DFT results

2H-tungsten disulphide, Pb(W) | DFT-HSE06 (remark: spin-orbit coupling matters here, and is left out; a lower state may be missing) | (0/-) CTL above the VBM 0.32 eV | (0/-) CTL below the CBM 1.27 eV
α-cristobalite SiO2(101) slab with single (Q3) silanols at a coverage of 4.9 nm⁻², C atom (in C6H17HfN2Se; bonded to 2 H, N and C; one of 2 alike) of the adsorbed product of the step O-Hf(NEtMe)3* + H2Se → O-Hf(NEtMe)2(SeH)* + HNEtMe (earlier: Hf(NEtMe)4 binds at O-H and loses NEtMe as HNEtMe), coverage 0.61 per nm² | r²SCAN on r²SCAN+rVV10 geometries (remark: the product may have lower forms) | Bader atomic charge q(C) in the electronic ground state 0.40 e | q_Bader(C) with the core hole (hole charge included) -0.73 e | Bader electron gain ΔN of the adsorbate in response to core ionization (overestimates the transferred charge) 0.07
AlN(0001) with every outermost Al atom capped, 75% by NH2 and 25% by NH3, reaction NH2* + BuPO3H2 → O2P(OH)Bu* + NH3 (BuPO3H2 = butylphosphonic acid), 1.00 nm² cell, gas at 10 Pa | transition-state theory on optB88-vdW//r²SCAN+rVV10 (remark: r2SCAN+rVV10 missed its lab check on sticking probabilities; a higher saddle may lie on the way; the polar slab has an unscreened field; with estimated vibrations) | log10(r_net / s⁻¹) per site at 150 °C, competing reactions neglected -27.9 | log10(r_net / s⁻¹) per site at 250 °C, competing reactions neglected -23.1 | log10(r_net / s⁻¹) per site at 350 °C, competing reactions neglected -19.8 | log10(r_net / s⁻¹) per site at 450 °C, competing reactions neglected -17.4
orthorhombic Pca2₁ ZrO2, (111) film at -3% biaxial strain, lowest unconstrained path found for polarization reversal in 32 formula units | r²SCAN+rVV10 (remark: not checked against measurements; the path passes a structure below both polar states) | energy barrier to polarisation reversal, ΔEb 15.6 meV per formula unit